Simulation summary

An In atom (neighbours O at 2.06, 2.11, 2.12, 2.22 and 2.51 Å; nearest metal Ga at 2.94 Å; 5.33 Å from the defect) at an O vacancy (charge +1; the missing O was bonded to 1 In, 1 Ga and 2 Zn; nearest metals Ga at 1.9 Å, Zn at 2.0 Å, In at 2.5 Å, Zn at 2.6 Å and Zn at 3.3 Å) in amorphous-phase InGaZnO4 was studied in DFT-r2SCAN (remark: a learned potential made the glass; it may ionize in a larger cell; this form is never the stable one in HSE06), where its integrated s spin density within the atom's PAW sphere equals 0.005 electrons, its p spin population ρ_p inside the atom's PAW sphere equals 0.001 electrons and its net spin of d character in the atom's projector augmented-wave sphere equals 0.000 electrons.